Crystal  Space group  Case  Method  Remark  Result
Sc3RhPt3  R-3  substitutional Au on the Rh site (14-fold site), 1-in-4 replacement  v2-sregTM  -  D(E) averaged from about 0.4 eV below to about 0.4 eV above EF 0.506 states/eV per atom
WAlN2(11-20) slab  P3m1  film thickness 7.5 Å  r²SCAN  -  D(E) averaged from about 0.2 eV below to about 0.2 eV above EF 0.171 states/eV per atom
Ga4PBiSb2  P-42m  -  PBEsol+D3(BJ)  -  calculated band gap 0.0 eV
BaNd2CoO5(100) slab  Immm  film thickness 3.7 Å  PBEsol+SOC  -  total magnetic moment per atom 0.9 μB/atom
Zr2Ti2N3(001) slab  C2/m  film thickness 5.1 Å  r²SCAN  -  mean nearest-neighbour distance 2.077 angstrom; height difference between the highest and lowest nuclei in the film 3.334 angstrom; minimum interatomic distance 1.966 angstrom
AgInHfS3(110) slab  Cmcm  film thickness 3.5 Å  MS0  doubtful: it includes the strain energy of another functional's geometry  surface energy σ 0.8 J m⁻²
Y5Co2Pt  Fmmm  Fe substituting for Co, 1 in 8  optPBE-vdW  doubtful: it includes the strain energy of another functional's geometry  substitution energy 0.5 eV
ordered Cs0.75Na0.25Te  Immm  -  MACE-MPA-0 (machine-learned potential)  -  cell volume per atom 50 Å³ per atom